crystal & case & method & density of states within about 0.2 eV of the Fermi level [states/eV per atom] \\
\hline
HfTe2 & sheet & PBEsol & 0.294 \\